Calculated properties

Calculations on Ge5Se7 (C2/m) with r2SCAN+rVV10 yield a formation energy per atom of -0.17 eV/atom.
Calculations on La<sub>8</sub>Ir<sub>24</sub>Al<sub>15</sub>Sn (Cmm2, orthorhombic) with r²SCAN yield a formation energy per atom of -0.90 eV/atom.
With r²SCAN, we obtain for ScIn2Se4 (R-3m) a formation energy per atom of -1.04 eV/atom.
Calculations on AgBiO<sub>2</sub> (P2<sub>1</sub>/m, monoclinic) with r2SCAN+D4 yield a formation energy per atom of -0.88 eV/atom.
Calculations on ordered Mg<sub>0.75</sub>Zn<sub>0.25</sub>O (Cm, monoclinic) with r²SCAN yield a formation energy per atom of -2.56 eV/atom.
Calculations on ThCr2Si2-type LaCo<sub>2</sub>P<sub>2</sub> with r²SCAN yield a formation energy per atom of -1.01 eV/atom.
Calculations on In<sub>3</sub>AsP<sub>2</sub> (Cc, monoclinic) with r2SCAN+rVV10 yield a formation energy per atom of -0.35 eV/atom.
With r2SCANh, we obtain for ordered Mg<sub>0.5</sub>Hg<sub>0.5</sub>O (R-3m, rhombohedral) a formation energy per atom of -1.68 eV/atom.
With r2SCAN+rVV10, we obtain for ordered Rb<sub>0.5</sub>K<sub>0.5</sub>Ag (Cmcm, orthorhombic) a formation energy per atom of 0.10 eV/atom.
Calculations on Ba3ScSb3 (R3c) with r2SCAN+rVV10 yield a formation energy per atom of -1.23 eV/atom.
Calculations on Hf<sub>24</sub>Si<sub>7</sub>CO<sub>64</sub> (P-42m, tetragonal) with r²SCAN yield a formation energy per atom of -3.52 eV/atom.
Calculations on Ba<sub>3</sub>In<sub>2</sub>O<sub>5</sub>Te (P4/mmm, tetragonal) with r²SCAN yield a formation energy per atom of -2.29 eV/atom.
Calculations on Ca<sub>7</sub>NbSi<sub>2</sub>N<sub>9</sub> (P2<sub>1</sub>/m, monoclinic) with r²SCAN yield a formation energy per atom of -1.40 eV/atom.
Calculations on BaZr(AsO<sub>4</sub>)<sub>2</sub> (C2/m, monoclinic) with r2SCAN+rVV10 yield a formation energy per atom of -2.43 eV/atom.
Calculations on Ba3Si4P6 (P21/m) with r2SCAN+rVV10 yield a formation energy per atom of -0.83 eV/atom.
With HSE, we obtain for Cs<sub>2</sub>Mg<sub>3</sub>SnP<sub>4</sub> (Cm, monoclinic) a formation energy per atom of -0.60 eV/atom.